Calculated properties

SnTiF6 (space group C2/c), neutral hydrogen interstitial (H_i), calculated in a cell of 48 atoms by r²SCAN → net spin moment of the cell 1 μB, largest spin moment on one atom 0.378 μB
TiSi3C4 (space group P3m1), V substituting for Ti (site 1 of 2), 25% V by LDA+SOC (remark: doubtful) → net spin moment of the cell 0.016 μB, largest spin moment on one atom 0.009 μB
Na2CdTiO4 (space group I-4), nitrogen on the oxygen site (N_O), substituted fraction x = 1/16 by PBEsol → net spin moment of the cell 1 μB, largest spin moment on one atom 0.627 μB
CsRbAuP (space group Amm2), Ge substituting for P (6-fold site), 1 in 8 by r2SCAN+D3(BJ) → net spin moment of the cell 1 μB, largest spin moment on one atom 0.248 μB